Simulation summary

Formula  System  Functional  Remark  Result
freestanding GeO2 thin film with (100) surfaces and 12 cation layers derived from the orthorhombic α-PbO2-type structure (Pbcn)  Miller indices referred to a 4.3 × 5.3 × 4.8 Å cell, clean surface  r²SCAN+rVV10  not checked against measurements  mean bond length in cation plane 1 from each surface, averaged over both sides 1.837 Å; mean bond length in cation plane 2 from each surface, averaged over both sides 1.885 Å; mean bond length in cation plane 3 from each surface, averaged over both sides 1.891 Å; mean bond length in cation plane 4 from each surface, averaged over both sides 1.891 Å; mean bond length in cation plane 5 from each surface, averaged over both sides 1.891 Å; mean bond length in cation plane 6 from each surface, averaged over both sides 1.891 Å
a free-standing (0001) film of 4 cation layers cut from hexagonal (P-3m1) La2O3  indexed on a 3.9 × 3.9 × 6.1 Å cell, 2×2 cell, with 3 HCl taken up on each face per 53 Å² cell  r²SCAN+rVV10  not checked against measurements; the film left that phase as it relaxed, and what it became depends on the search; the phase may yet survive in DFT; sensitive to the arrangement of H  bond length averaged over cation layer 1 counting inward from the surface with the higher vacuum level E_vac 2.599 Å; bond length averaged over cation layer 2 counting inward from the surface with the higher vacuum level E_vac 2.442 Å; bond length averaged over cation layer 3 counting inward from the surface with the higher vacuum level E_vac 2.442 Å; bond length averaged over cation layer 4 counting inward from the surface with the higher vacuum level E_vac 2.596 Å
c-CeO2(111) (fluorite, Fm-3m, free-standing slab, 5 cation layers)  HF uptake: 3 per 51 Å² per face  r²SCAN+rVV10  not checked against measurements  mean bond length in cation plane 1 from each surface, averaged over both sides 2.311 Å; mean bond length in cation plane 2 from each surface, averaged over both sides 2.349 Å; mean bond length in cation plane 3 from each surface, averaged over both sides 2.350 Å
free-standing (111) slab of nonpolar orthorhombic (Pbcn) HfO2 with 5 cation layers  orientation referred to a 4.9 Å × 5.7 Å × 5.2 Å cell, in-plane strain εxx = εyy = -3%, uncovered faces  r²SCAN+rVV10  not checked against measurements; it may have no barrier to the lower form; only metastable  bond length averaged over cation layer 1 counting inward from the surface with the higher vacuum level E_vac 2.075 Å; bond length averaged over cation layer 2 counting inward from the surface with the higher vacuum level E_vac 2.090 Å; bond length averaged over cation layer 3 counting inward from the surface with the higher vacuum level E_vac 2.103 Å; bond length averaged over cation layer 4 counting inward from the surface with the higher vacuum level E_vac 2.113 Å; bond length averaged over cation layer 5 counting inward from the surface with the higher vacuum level E_vac 2.087 Å
unsupported (0001) nanosheet of 6 cation layers taken from the wurtzite polymorph of GaN (P6_3mc)  (2×2) surface cell of 35 Å², Cl⁻ added to the positive face and H⁺ to the negative face, 1 of each  r²SCAN+rVV10  not checked against measurements; without spin, though a triplet is lower in r2SCAN+rVV10; it may have no barrier to the lower form; only metastable  average bond length in cation layer 1 from the positive polar surface 1.959 Å; average bond length in cation layer 2 from the positive polar surface 1.944 Å; average bond length in cation layer 3 from the positive polar surface 1.941 Å; average bond length in cation layer 4 from the positive polar surface 1.941 Å; average bond length in cation layer 5 from the positive polar surface 1.938 Å; average bond length in cation layer 6 from the positive polar surface 1.911 Å
freestanding SnO2 thin film with (001) surfaces and 2 cation layers derived from the orthorhombic α-PbO2-type structure (Pbcn)  Miller indices referred to a 4.7 × 5.7 × 5.2 Å cell, clean surface  r²SCAN+rVV10  not checked against measurements; the film left that phase as it relaxed, and what it became depends on the search  mean bond length in cation plane 1 from each surface, averaged over both sides 2.038 Å